Calculated properties

r2SCAN with HSE06 band edges run on HgCd2O3 in R-3m, native Hg interstitial (Hg(i)) (remark: further charges may be stable) finished: transition level above valence band (+2/0) = 1.13 eV, transition level below conduction band (+2/0) = 0.18 eV
HSE06 run on alpha-quartz-type gallium arsenate, Cl-on-O substitution (Cl(O)), 6c position, (x, y, z) = (0.1, 0.7, 0.79) finished: transition level above valence band (+1/-1) = 4.15 eV, transition level below conduction band (+1/-1) = 1.26 eV
r2SCAN with HSE06 band edges run on BaSr2(AsO4)2 in R-3m, vacant O site (Va(O)), 18h site at (0.16, 0.84, 0.56) (remark: further charges may be stable; The perfect crystal gains by a distortion that a defect or a carrier set off in another calculation, so it is probably unstable at 0 K, and these numbers are for the undistorted form) finished: transition level above valence band (+2/0) = 2.42 eV, transition level below conduction band (+2/0) = 3.68 eV
PBE0 run on periclase (magnesium oxide), N–Al complex (N(O)–Al(Mg)) finished: transition level above valence band (+2/+1) = 0.91 eV, transition level above valence band (+1/0) = 2.16 eV
HSE06 run on MgInAlTe4 in I-4, F on Te's site (remark: further charges may be stable) finished: transition level above valence band (+1/-1) = 1.15 eV, transition level below conduction band (+1/-1) = 1.03 eV
HSE06 run on AgNb3O8 in Ibam, Nb on Ag's site finished: transition level above valence band (+4/+3) = 2.17 eV, transition level below conduction band (+4/+3) = 0.87 eV
HSE06 run on GaAlTe3 in Cc, Mg on Al's site finished: transition level above valence band (0/-1) = 0.04 eV, transition level below conduction band (0/-1) = 1.36 eV
HSE06 run on Ca2HfZrO6 in P2_1/c, N-on-O substitution (N(O)), 4e site (0.14, 0.2, 0.44) (remark: further charges may be stable) finished: transition level above valence band (+3/+2) = 1.30 eV, transition level below conduction band (+3/+2) = 4.55 eV, transition level above valence band (+2/0) = 2.00 eV, transition level below conduction band (+2/0) = 3.85 eV, transition level above valence band (0/-1) = 2.25 eV, transition level below conduction band (0/-1) = 3.61 eV
r2SCAN with HSE06 band edges run on Cd2ZnO3 in Imm2, native Cd interstitial (Cd(i)) (remark: further charges may be stable) finished: transition level above valence band (+2/+1) = 1.22 eV, transition level below conduction band (+2/+1) = 0.04 eV, transition level above valence band (+1/0) = 1.25 eV, transition level below conduction band (+1/0) = 0.01 eV
HSE06 run on ordered Hg0.125Cd0.875Te in F-43m, vacant Hg site (Va(Hg)) (remark: further charges may be stable) finished: transition level above valence band (+2/0) = 0.22 eV, transition level below conduction band (+2/0) = 1.06 eV, transition level above valence band (0/-2) = 0.41 eV, transition level below conduction band (0/-2) = 0.87 eV
HSE06 run on Zn2TeSe in P-4m2, interstitial H finished: transition level above valence band (+1/-1) = 1.27 eV, transition level below conduction band (+1/-1) = 0.72 eV
HSE06 run on monoclinic HfO2 in P21/c, N on O's site next to Sn on Hf's site (remark: the host may rearrange around N_O–Sn_Hf(+5)) finished: transition level above valence band (+5/+4) = 0.41 eV, transition level below conduction band (+5/+4) = 5.28 eV